| compound | space group | functional | result |
|---|---|---|---|
| Sc2Si | P4/nmm | r2SCAN | Sc 3d electron count per atom (filled states) 1.9; centroid of the occupied Sc 3d PDOS (EF = 0) -1.47 eV; Si 3p electron count per atom (filled states) 3.5; centroid of the occupied Si 3p PDOS (EF = 0) -2.25 eV |
| Hf8Zn2C3N3 | P-3m1 | r2SCAN | N 2p electron count per atom (filled states) 4.1; centroid of the occupied N 2p PDOS (EF = 0) -5.74 eV |
| Zr2CoGa2 | C2/m | r2SCAN | Zr 4d electron count per atom (filled states) 3.0; centroid of the occupied Zr 4d PDOS (EF = 0) -1.87 eV; Co 3d electron count per atom (filled states) 7.8; centroid of the occupied Co 3d PDOS (EF = 0) -1.93 eV; Ga 4s electron count per atom (filled states) 1.1; centroid of the occupied Ga 4s PDOS (EF = 0) -6.73 eV |
| NaNpH₂Cl₈ | P1̄ | r²SCAN+rVV10 | Np 6d electron count per atom (filled states) 2.4; Np 5f electron count per atom (filled states) 3.8; VBM-referenced center of mass of the occupied Np 5f partial DOS -1.25 eV; H 1s electron count per atom (filled states) 0.4; VBM-referenced center of mass of the occupied H 1s partial DOS -5.51 eV; Cl 3p electron count per atom (filled states) 5.3 |
| NaCuSc₂Se₄ | Cmcm | r2SCAN | Cu 3d electron count per atom (filled states) 9.7; VBM-referenced center of mass of the occupied Cu 3d partial DOS -2.33 eV; Sc 3d electron count per atom (filled states) 1.7; Se 4p electron count per atom (filled states) 4.9; VBM-referenced center of mass of the occupied Se 4p partial DOS -3.05 eV |
| La₂MgFeC | P4/mmm | r2SCAN | La 5d electron count per atom (filled states) 2.5; centroid of the occupied La 5d PDOS (EF = 0) -1.56 eV; La 4f electron count per atom (filled states) 0.2; centroid of the occupied La 4f PDOS (EF = 0) -1.27 eV; Fe 3d electron count per atom (filled states) 6.6; centroid of the occupied Fe 3d PDOS (EF = 0) -2.19 eV |
| SrAg9Sn2 | R-3m | r2SCAN | Ag 4d electron count per atom (filled states) 9.9; centroid of the occupied Ag 4d PDOS (EF = 0) -4.87 eV; Sn 5s electron count per atom (filled states) 1.8; centroid of the occupied Sn 5s PDOS (EF = 0) -6.68 eV; Sn 5p electron count per atom (filled states) 2.9; centroid of the occupied Sn 5p PDOS (EF = 0) -2.71 eV |
| rosiaite-type strontium metaantimonate | - | r2SCAN | Sb 5s electron count per atom (filled states) 0.7; VBM-referenced center of mass of the occupied Sb 5s partial DOS -7.26 eV; Sb 5p electron count per atom (filled states) 1.1; VBM-referenced center of mass of the occupied Sb 5p partial DOS -3.85 eV; O 2p electron count per atom (filled states) 5.1; VBM-referenced center of mass of the occupied O 2p partial DOS -1.72 eV |
| La2Pd3Ga9 | C2/c | r2SCAN | La 5d electron count per atom (filled states) 2.4; centroid of the occupied La 5d PDOS (EF = 0) -3.02 eV; La 4f electron count per atom (filled states) 0.2; centroid of the occupied La 4f PDOS (EF = 0) -1.94 eV; Pd 4d electron count per atom (filled states) 9.2; centroid of the occupied Pd 4d PDOS (EF = 0) -4.05 eV |
| Mg₅BiSb₂ | Immm | r²SCAN+rVV10 | Bi 6s electron count per atom (filled states) 1.9; centroid of the occupied Bi 6s PDOS (EF = 0) -10.84 eV; Bi 6p electron count per atom (filled states) 4.6; centroid of the occupied Bi 6p PDOS (EF = 0) -2.34 eV; Sb 5s electron count per atom (filled states) 1.8; centroid of the occupied Sb 5s PDOS (EF = 0) -9.50 eV |
| Cs₂HgIn₂Br₆ | P1̄ | r²SCAN+rVV10 | Cs 5p electron count per atom (filled states) 6.0; VBM-referenced center of mass of the occupied Cs 5p partial DOS -7.28 eV; Hg 5d electron count per atom (filled states) 10; VBM-referenced center of mass of the occupied Hg 5d partial DOS -4.23 eV; In 5s electron count per atom (filled states) 1.1; VBM-referenced center of mass of the occupied In 5s partial DOS -4.83 eV |
| Cu₆Si | R3̄m | r2SCAN | Cu 3d electron count per atom (filled states) 9.8; centroid of the occupied Cu 3d PDOS (EF = 0) -3.34 eV; Si 3p electron count per atom (filled states) 3.5; centroid of the occupied Si 3p PDOS (EF = 0) -4.54 eV |
| tetragonal red lead | - | r2SCAN | Pb 6s electron count per atom (filled states) 1.5; VBM-referenced center of mass of the occupied Pb 6s partial DOS -6.13 eV; Pb 6p electron count per atom (filled states) 1.0; VBM-referenced center of mass of the occupied Pb 6p partial DOS -2.78 eV; O 2p electron count per atom (filled states) 4.9; VBM-referenced center of mass of the occupied O 2p partial DOS -2.31 eV |
| TaVRh₂ | P4/mmm | r2SCAN | Ta 5d electron count per atom (filled states) 3.9; centroid of the occupied Ta 5d PDOS (EF = 0) -3.05 eV; V 3d electron count per atom (filled states) 3.8; centroid of the occupied V 3d PDOS (EF = 0) -1.93 eV; Rh 4d electron count per atom (filled states) 8.2; centroid of the occupied Rh 4d PDOS (EF = 0) -3.25 eV |
| SrIn4Se7 | Pmn21 | r²SCAN+rVV10 | In 5s electron count per atom (filled states) 1.0; VBM-referenced center of mass of the occupied In 5s partial DOS -5.74 eV; In 5p electron count per atom (filled states) 1.6; Se 4p electron count per atom (filled states) 4.6; VBM-referenced center of mass of the occupied Se 4p partial DOS -1.88 eV |
| Co₄InS₈ | F4̄3m | r2SCAN | Co 3d electron count per atom (filled states) 7.6; centroid of the occupied Co 3d PDOS (EF = 0) -1.59 eV; In 5s electron count per atom (filled states) 1.0; centroid of the occupied In 5s PDOS (EF = 0) -7.16 eV; In 5p electron count per atom (filled states) 1.6; S 3p electron count per atom (filled states) 4.5 |
| YFeAl | Imma | r2SCAN | Y 4d electron count per atom (filled states) 2.2; centroid of the occupied Y 4d PDOS (EF = 0) -1.84 eV; Fe 3d electron count per atom (filled states) 6.7; centroid of the occupied Fe 3d PDOS (EF = 0) -2.45 eV; Al 3p electron count per atom (filled states) 2.5; centroid of the occupied Al 3p PDOS (EF = 0) -2.57 eV |
| PuTiO₃Cl | C2/m | r²SCAN+U | Pu 6d electron count per atom (filled states) 1.2; VBM-referenced center of mass of the occupied Pu 6d partial DOS -4.87 eV; Pu 5f electron count per atom (filled states) 5.2; VBM-referenced center of mass of the occupied Pu 5f partial DOS -0.82 eV; Ti 3d electron count per atom (filled states) 1.9; VBM-referenced center of mass of the occupied Ti 3d partial DOS -5.13 eV |
| C20H28CuNa2O26 | C2/m | r²SCAN+rVV10 | Cu 3d electron count per atom (filled states) 9.2; VBM-referenced center of mass of the occupied Cu 3d partial DOS -2.18 eV; H 1s electron count per atom (filled states) 0.4; VBM-referenced center of mass of the occupied H 1s partial DOS -7.80 eV; C 2p electron count per atom (filled states) 2.3; VBM-referenced center of mass of the occupied C 2p partial DOS -5.95 eV |
| PuP₂O₆F₂ | C2/m | r²SCAN+rVV10 | O 2p electron count per atom (filled states) 4.9; VBM-referenced center of mass of the occupied O 2p partial DOS -3.36 eV; F 2p electron count per atom (filled states) 5.5; VBM-referenced center of mass of the occupied F 2p partial DOS -5.66 eV |
| Hf₃MoAl₈ | R3m | r2SCAN | Hf 5d electron count per atom (filled states) 3.2; centroid of the occupied Hf 5d PDOS (EF = 0) -2.30 eV; Mo 4d electron count per atom (filled states) 5.5; centroid of the occupied Mo 4d PDOS (EF = 0) -2.14 eV; Al 3p electron count per atom (filled states) 2.3; centroid of the occupied Al 3p PDOS (EF = 0) -4.41 eV |
| bazirite (barium zirconium silicate) | - | r2SCAN | Ba 5p electron count per atom (filled states) 5.9; VBM-referenced center of mass of the occupied Ba 5p partial DOS -10.40 eV; Zr 4d electron count per atom (filled states) 1.7; VBM-referenced center of mass of the occupied Zr 4d partial DOS -3.23 eV; Si 3p electron count per atom (filled states) 0.9; VBM-referenced center of mass of the occupied Si 3p partial DOS -4.24 eV |
| TlAsS₂ | P2₁/c | r²SCAN+rVV10 | Tl 6s electron count per atom (filled states) 1.9; VBM-referenced center of mass of the occupied Tl 6s partial DOS -3.98 eV; Tl 6p electron count per atom (filled states) 1.0; As 4s electron count per atom (filled states) 1.7; VBM-referenced center of mass of the occupied As 4s partial DOS -10.39 eV; As 4p electron count per atom (filled states) 2.7 |
| Sc2Ni4GaSi3 | P-4m2 | r2SCAN | Sc 3d electron count per atom (filled states) 1.9; centroid of the occupied Sc 3d PDOS (EF = 0) -2.21 eV; Ni 3d electron count per atom (filled states) 8.9; centroid of the occupied Ni 3d PDOS (EF = 0) -2.45 eV; Ga 4s electron count per atom (filled states) 1.2; centroid of the occupied Ga 4s PDOS (EF = 0) -7.38 eV |
| CaAgZnF6 | P42nm | r2SCAN | Ag 4d electron count per atom (filled states) 9.3; VBM-referenced center of mass of the occupied Ag 4d partial DOS -2.38 eV; Zn 3d electron count per atom (filled states) 9.9; VBM-referenced center of mass of the occupied Zn 3d partial DOS -3.52 eV; F 2p electron count per atom (filled states) 5.7; VBM-referenced center of mass of the occupied F 2p partial DOS -3.05 eV |
| KNa₂GdBr₆ | R3 | r²SCAN+rVV10 | K 3p electron count per atom (filled states) 6.0; VBM-referenced center of mass of the occupied K 3p partial DOS -11.58 eV; Gd 5d electron count per atom (filled states) 1.7; Gd 4f electron count per atom (filled states) 7.1; VBM-referenced center of mass of the occupied Gd 4f partial DOS -3.52 eV; Br 4p electron count per atom (filled states) 5.6 |
| SbS24Cl3 | R3m | r²SCAN+rVV10 | Sb 5s electron count per atom (filled states) 1.8; VBM-referenced center of mass of the occupied Sb 5s partial DOS -8.26 eV; Sb 5p electron count per atom (filled states) 2.1; S 3p electron count per atom (filled states) 4.1; Cl 3p electron count per atom (filled states) 5.4; VBM-referenced center of mass of the occupied Cl 3p partial DOS -3.05 eV |
| InAlSe₂ | P1̄ | r²SCAN+rVV10 | In 5s electron count per atom (filled states) 1.7; VBM-referenced center of mass of the occupied In 5s partial DOS -3.37 eV; In 5p electron count per atom (filled states) 1.1; Al 3p electron count per atom (filled states) 1.7; Se 4p electron count per atom (filled states) 4.6; VBM-referenced center of mass of the occupied Se 4p partial DOS -3.04 eV |
| La2AgIn | Fm-3m | r2SCAN | In 5s electron count per atom (filled states) 1.2; centroid of the occupied In 5s PDOS (EF = 0) -5.30 eV; In 5p electron count per atom (filled states) 2.3; centroid of the occupied In 5p PDOS (EF = 0) -1.18 eV |
| Hf₆Zr₂Mn | P6̄2m | r2SCAN | Hf 5d electron count per atom (filled states) 3.0; centroid of the occupied Hf 5d PDOS (EF = 0) -1.66 eV; Zr 4d electron count per atom (filled states) 3.2; centroid of the occupied Zr 4d PDOS (EF = 0) -1.57 eV; Mn 3d electron count per atom (filled states) 5.5; centroid of the occupied Mn 3d PDOS (EF = 0) -2.89 eV |
| Sc3Ni2CuAl3 | P-62m | r2SCAN | Al 3p electron count per atom (filled states) 2.6; centroid of the occupied Al 3p PDOS (EF = 0) -2.70 eV |
| KHf₂N₃ | Cmcm | r2SCAN | K 3p electron count per atom (filled states) 6.0; VBM-referenced center of mass of the occupied K 3p partial DOS -13.36 eV; Hf 5d electron count per atom (filled states) 2.1; VBM-referenced center of mass of the occupied Hf 5d partial DOS -2.53 eV; N 2p electron count per atom (filled states) 4.2; VBM-referenced center of mass of the occupied N 2p partial DOS -1.98 eV |